Computed values

| formula | space group | method | mean distance between the fluorine site and the 3 closest atoms [Å] |
|---|---|---|---|
| C16H24F4CuN2 | C2 | HSE06+D3 | 1.830 |